Calculated properties

| Formula | Symmetry | System | Method | Remark | Result |
|---|---|---|---|---|---|
| Si(100)-(2×1) dimer rows capped with one Cl per dimer atom, 3.4 Cl per nm² swapped for F | - | one impact of a neutral 25 eV Ar atom, incident along the normal, aimed at a point 0.1 Å from the highest Si atom, on a line that passes 0.58 Å from F 1.5 Å above the top and 0.10 Å from Si at the top, slab at 0 K, depths below the host's highest atom, negative above it | r²SCAN molecular dynamics | one trajectory, not a mean | E_kin of the slab at 43.3 fs 15.79 eV; E_kin of the slab at 63.8 fs 15.71 eV; E_kin of the slab at 144.5 fs 4.84 eV; E_kin of the slab at 210.5 fs 5.31 eV; E_kin of the slab at 240.5 fs 7.74 eV; E_kin of the slab at 301 fs 7.17 eV |
| the aqueous cleavage of the Si-N bond of Si(NH2)3-N(CH3)SiH3 (a cluster model of SiCN) by water | - | 3 further explicit waters, in pure water, an alternative to the lowest path found, associative path | r²SCAN-D4/SMD//B3LYP-D4 | this method missed its lab check; ωB97M-V's Si-N barriers are far below those from measured etch rates | ΔG‡ at 25 °C (maximum rise in G from the reactants or any prior minimum) 92.6 kJ mol⁻¹ |
| reaction Hf(CH3O)(MeCp)2(NH3)* → Hf(CH3O)(MeCp)2(NH2)* + H* on Hf/N-terminated HfN(100) | - | - | rev-vdW-DF2 | this method puts whole depositions too far uphill | reaction energy with each species adsorbed separately -1.66 eV |
| hydroxylated (-111) face of monoclinic-phase HfO2 bearing 2.3 terminal and 2.3 bridging OH groups per square nanometer | - | In atom (bonded to 3 Cl, and to 2 O of the surface) of intact adsorbed InCl3, coverage 0.76 per nm² | HSE06 ΔSCF on r²SCAN+rVV10 geometries | not checked against measurements | In 3d5/2 BE shift from In with 3 bonded Cl neighbors in InCl3 vapor -2.94 eV |
| boron nitride (BN) | F-43m, No. 216 | Mo interstitial defect, in the lowest form on its migration path | DFT (r2SCAN) | a rival form or path lies close; not checked against measurements | minimum eigenvalue of the elastic dipole tensor P(q = +2), electron chemical potential at the VBM (positive for a defect that expands the host) 25.4 eV; intermediate principal value of the elastic dipole tensor (positive = expansive) for charge state +2, Fermi level at the VBM 41.2 eV; largest principal elastic dipole component, q = +2, Fermi level referenced to and set at the VBM (positive sign for lattice dilation) 114.7 eV |
| zircon-type ZrSiO4 | - | P replacing Si paired with P replacing Si, in its lowest form at each charge | hybrid DFT (HSE06) | the pair may not be bound; not checked against measurements | formation energy relative to the unstrained crystal at -1.5% hydrostatic volume strain, charge -2, Fermi energy at the valence band edge 216 meV; formation energy relative to the unstrained crystal at +1.5% hydrostatic volume strain, charge -2, Fermi energy at the valence band edge -239 meV; change in defect formation energy at -2% biaxial strain in the (001) plane for charge state -2, with the Fermi level at the VBM 91 meV; change in defect formation energy at +2% biaxial strain in the (001) plane for charge state -2, with the Fermi level at the VBM -191 meV; E_form(ε = -1%) − E_form(ε = 0), uniaxial σ ∥ [100], q = -2, EF = EV, lowest-energy orientation 11 meV; E_form(ε = +1%) − E_form(ε = 0), uniaxial σ ∥ [100], q = -2, EF = EV, lowest-energy orientation -38 meV |
| the reaction SiH2I2* → SiH2I* + I* on Ni-terminated δ-Ni2Si(100) (axes b < a < c) precovered with 5.7 I per nm² | - | 1.05 nm² cell | rev-vdW-DF2 | not checked against measurements; an adsorbed state may be short-lived | reaction energy with each species adsorbed separately -0.25 eV |
| amorphous In-Ga oxide (In:Ga = 1:1) | - | O atom (bonded to 3 Ga; 2.99 Å from the defect) at an O vacancy with one H 2.1 Å away (charge -1; as H on metal; the missing O was bonded to 1 In and 2 Ga; the metals nearest to the vacant site are Ga at 1.4 Å, In at 1.7 Å, Ga at 2.5 Å, Ga at 3.4 Å and Ga at 3.4 Å) | LAK on r²SCAN geometries | such values missed their lab check; a learned potential made the glass; the structure isn't a minimum in HSE06; metals trap two of the electrons, and in HSE06 such forms are almost never as stable as charge +1 | ¹⁷O C_Q 6.02 MHz |
| ferroelectric o-phase (Pca21) Hf0.5Zr0.5O2 (001) layer between two grounded W (110) contacts | - | 8 cation planes thick, ordered alloy, bcc W strained to fit the film, abrupt single-domain model, polarization counted from cubic fluorite, with V in place of all the outermost cations and 1/2 O added for each outermost cation at its top interface, at the bottom electrode | PBEsol on r²SCAN+rVV10 geometries | the same calculation in r2SCAN+rVV10 missed its lab check; sensitive to spin; includes any change in the interface's bonding | change in electron Schottky barrier height on polarization reversal (P away from minus toward the electrode) -0.39 eV |
| alpha-alumina | R-3c, No. 167 | Si replacing Al paired with Ca replacing Al, in its lowest form at each charge | hybrid DFT (HSE06) | not checked against measurements | formation energy relative to the unstrained crystal at -1.5% hydrostatic volume strain, charge -2, Fermi energy at the valence band edge 531 meV; formation energy relative to the unstrained crystal at +1.5% hydrostatic volume strain, charge -2, Fermi energy at the valence band edge -528 meV; change in defect formation energy at -2% biaxial strain in the (001) plane for charge state -2, with the Fermi level at the VBM 1213 meV; change in defect formation energy at +2% biaxial strain in the (001) plane for charge state -2, with the Fermi level at the VBM -1702 meV; E_form(ε = -1%) − E_form(ε = 0), uniaxial σ ∥ [100], q = -2, EF = EV, lowest-energy orientation 192 meV; E_form(ε = +1%) − E_form(ε = 0), uniaxial σ ∥ [100], q = -2, EF = EV, lowest-energy orientation -327 meV |
| reaction Co(tmeda)Cl2* → CoCl2* + tmeda* on Co/Si-terminated CoSi(100) precovered with 14.1 Si per nm² | - | 1.56 nm² cell, tmeda: tetramethylethylenediamine | optB88-vdW//rev-vdW-DF2 | the same calculation in rev-vdW-DF2 missed its lab check on clean surfaces' barriers; the surface itself rearranges; an adsorbed state may be short-lived; a lower path, on which other bonds change too, may exist; only an estimate, as no saddle converged; further bonds break past the saddle | activation barrier relative to the adsorbed reactant 0.64 eV |
| galena (lead sulfide) | Fm-3m, No. 225 | P replacing S | HSE06 + a hydrogenic model with r²SCAN's band mass | spin-orbit coupling matters here, and is left out; this method missed its lab check | (0/−) CTL above the VBM 0.00 eV; (0/−) CTL below the CBM 0.80 eV |
| unsupported 6-cation-layer Hf0.5Zr0.5O2 (101) slab cleaved from the tetragonal P42/nmc phase | - | indexed on a 3.6 × 3.6 × 5.2 Å cell, Hf and Zr in alternate planes, bare, doped with 1 La for Hf and 1 F for O per 45 Å² cell, dopants in the middle layers | one-shot HSE06 on r²SCAN+rVV10 orbitals and geometries | not checked against measurements; the doped film is only metastable | solution energy of La taking up hexagonal La2O3 and HF and giving off monoclinic HfO2 and H2O -0.866 eV per La |
| In-Ga-Zn oxide (amorphous, 2:3:1 metal atomic ratio) | - | O atom (neighbours Ga at 1.83 Å (which has 4 O), Ga at 1.86 Å (5 O), Zn at 2.24 Å (4 O)), defect-free, quenched sample 2, 1 eV broadening, energy scale calibrated to ZnO's measured peak | LAK with a full core hole on r²SCAN geometries | such values missed their lab check; a learned potential made the glass | O K-edge onset energy (σ = 0.25 Mb) 532.31 eV; normalized first moment of the O K-edge XAS spectrum over 528–548 eV 538.49 eV; 1st peak energy in O K-XANES (of 2 peaks) 533.9 eV; E_peak (O K-edge XAS, 2nd of 2 peaks) 537.3 eV |
| rock-salt lead selenide | - | Er replacing Pb | r²SCAN+rVV10 with HSE06 band edges | a further charge may be stable; this method missed its lab check | highest stable charge state 1 e; minimum stable charge state 0.00 e |
| W self-diffusion along the Σ9 (221)[1-10] symmetric tilt grain boundary in bcc W | - | - | RPBE | the same calculation in r2SCAN missed its lab check | energy barrier for tungsten-vacancy migration parallel to [1-10] 0.73 eV; energy barrier for tungsten-vacancy migration parallel to [11-4] 1.75 eV |
| germanium-I | - | substitutional Na atom, charge -3, Na relaxed off the site, like an interstitial beside a vacancy, no free-carrier scattering, 1e20 defects/cm³ | r²SCAN + T-matrix and Boltzmann transport | this method missed its lab check on dopants that give free carriers; rough, as an atom is too loosely held to be harmonic | average phonon-defect scattering rate at 0.5 THz due to the mass difference only 0.0050 ns⁻¹; average phonon-defect scattering rate at 1 THz due to the mass difference only 0.083 ns⁻¹; average phonon-defect scattering rate at 1.5 THz due to the mass difference only 0.48 ns⁻¹; average phonon-defect scattering rate at 2 THz due to the mass difference only 3.0 ns⁻¹; average phonon-defect scattering rate at 3 THz due to the mass difference only 19 ns⁻¹; average phonon-defect scattering rate at 4 THz due to the mass difference only 23 ns⁻¹ |
| missing O atom near the interface of an Al2SiO5 film on GaN(0001) | - | 3.0 Å into the amorphous Al2SiO5 from interface 1, the Ga face, (0001), of GaN against Al2SiO5, at a site bonded to 1 Al + 1 Si | hybrid DFT (HSE06) | one site in one model | net spin polarization N↑ − N↓ in charge state +2 0.00 Bohr magnetons; shortest Si–Al separation across the vacancy, charge state +2 4.53 Å |
| 2H-MoS2 | P63/mmc | Zn on Mo's site | DD-RSH-CAM | a further charge may be stable; a charge may not be stable | minimum stable charge state -2 e |
| O_i in a-InGaZnO4 | - | at a site where it rests at charge 0 as a peroxide ion, with O bonded to Ga at 1.98 Å, Zn at 2.23 Å, In at 2.25 Å, and O bonded to Ga at 1.97 Å, Zn at 2.43 Å | hybrid DFT (HSE06) | a learned potential made the glass; not checked against measurements, and a related check on crystals missed; a single hole may be bound too weakly; one site in one model | effective correlation energy U_eff -0.21 eV |
| ferroelectric o-phase (Pca21) HfO2 (001) layer between two grounded Mo (110) contacts | - | 8 cation planes thick, bcc Mo strained to fit the film, abrupt single-domain model, polarization counted from cubic fluorite, with 1/2 O removed for each outermost cation at its top interface, polarized away from the top interface | r²SCAN+rVV10 | not checked against measurements | out-of-plane zero-field polarization of the structure at the film center, relative to cubic fluorite 59.2 μC cm⁻²; electric flux density at the center of the film 61.2 μC cm⁻²; out-of-plane lattice strain in the center of the film relative to bulk under the same in-plane strain -0.3 %; bulk ⟨Δz⟩ (mean out-of-plane polar cation–anion offset) 0.29 Å |
| amorphous In2O3 | - | In atom (bonded to 6 O at 2.10 to 2.35 Å), defect-free, quenched sample 7 | LAK on r²SCAN geometries | such values missed their lab check, which had only other elements; a learned potential made the glass | ¹¹⁵In quadrupolar coupling constant C_Q -231 MHz |
| amorphous GeSe2 | - | one H2O molecule, at one cell's bottleneck, centred 2.38 Å from the nearest atom of the undisturbed glass, closest contact H to Se 2.55 Å | transition-state theory on r²SCAN+rVV10 | not checked against measurements; a learned potential made the glass; uncertain by an order of magnitude or more; a real film may be far more permeable | log₁₀[P/(mol m⁻¹ s⁻¹ Pa⁻¹)] (that cell, dilute gas, 200 °C) -15.6; log₁₀[P/(mol m⁻¹ s⁻¹ Pa⁻¹)] (that cell, dilute gas, 400 °C) -15.2 |
| carbon (C) | Fd-3m, No. 227 | substitutional Sn atom paired with a substitutional Mg atom, charge +1, spin 1/2, about Cs symmetry, nucleus: Mg with 9 C at 1.83 to 2.07 Å and 1 Sn at 2.26 Å, part of the defect, 3.71 Å from the atom with the most spin | DD-PBE0 on HSE06 geometries | - | e²qQ/h for ²⁵Mg -8.43 MHz; net spin within the atom's Voronoi cell 0.016 electrons |
| a-GaZnO (Ga:Zn = 1:1) | - | O atom (bonded to 1 Ga and 3 Zn; 3.08 Å from the defect) at an O vacancy with one H 2.5 Å away (charge -1; as H on metal; the missing O was bonded to 1 Ga and 2 Zn; the metals nearest to the vacant site are Ga at 1.6 Å, Zn at 1.7 Å, Zn at 2.2 Å, Ga at 2.9 Å and Ga at 3.3 Å) | LAK on r²SCAN geometries | such values missed their lab check; a learned potential made the glass; metals trap two of the electrons | ¹⁷O C_Q 1.84 MHz |
| layered hexagonal (held flat) AlN with Ca on 8.33% of the cation sites and Zr on 8.33% of the cation sites | - | clamped to the wurtzite phase's (0001) plane at +3% biaxial strain, one quasi-random Al40Ca4Zr4N48 cell | DFT (r2SCAN) | not checked against measurements | energy referenced to the wurtzite film 189.7 meV per formula unit |
| wurtzite GaN | P63mc | F on N's site next to S on N's site, net spin 0 μB at charge +3 and 1 μB at charge +2, in a metastable form at charge +3 | HISS | one charge is never the lowest (negative U); the pair isn't bound at some charges; from an extrapolated curve; such values missed their lab check | energy released on relaxing charge state +2 from the equilibrium geometry of charge state +3 to its own 1.49 eV |
| amorphous Ga2O3 | - | O atom (bonded to 3 Ga; 3.26 Å from the defect) at interstitial H (charge -1; as H on metal; nearest metals Ga at 1.6 Å, Ga at 2.3 Å, Ga at 3.0 Å, Ga at 3.1 Å and Ga at 3.2 Å) | HSE06 on r²SCAN geometries | such values missed their lab check; a learned potential made the glass; usually not the lowest form at this charge | ¹⁷O C_Q 6.36 MHz |
| In-Ga-Zn oxide (amorphous, 3:1:2 metal atomic ratio) | - | Zn atom (bonded to 4 O; 3.67 Å from the defect) at an O vacancy with one H 4.4 Å away (charge -1; as H on metal; the missing O was bonded to 3 In; the metals nearest to the vacant site are In at 1.5 Å, In at 2.2 Å, Ga at 2.5 Å, In at 2.7 Å and In at 3.5 Å) | DFT (r2SCAN) | not checked against measurements; a learned potential made the glass; it may ionize in a larger cell; metals trap two of the electrons, and in HSE06 such forms are almost never as stable as charge +1; includes a lasting rearrangement of the glass; without the cell's charged background, about 0.2 eV higher per unit of positive charge; with the core hole its sign may differ | Zn 1s XPS binding energy shift (initial-state approximation) referenced to the mean of all Zn sites in the defect-free film 0.13 eV; Zn 1s BE shift (initial state only, same atom, defective minus pristine) -0.07 eV |
| single Co adatom on Pb-substituted Mo(110) (Pb in 1/4 of the top layer) | - | - | r²SCAN+rVV10 | the adatom is metastable, as it's lower once it enters or rearranges the surface; the added element's arrangement is assumed | energy change on exchange with a surface atom -1.295 eV |
| RuF5 on CH3CH(CH2)CH3-covered, Al-terminated RuAl(100) (CH3CH(CH2)CH3 coverage 2.8 nm⁻²) | - | 1.07 nm² cell | rev-vdW-DF2 | this method missed its lab check on clean surfaces; it may split as it lands | adsorption energy ΔE_ads (exothermic negative) -8.53 eV; ΔΔE_ads vs. clean surface (positive = weaker binding) 0.39 eV |
| NH2 on the unhydroxylated, clean rutile SnO2(110) slab | - | coverage 0.78 per nm², intact | rev-vdW-DF2//r²SCAN+rVV10 | not checked against measurements; depends on the slab's thickness | adsorbate binding energy Eb (more negative = stronger binding) -1.51 eV |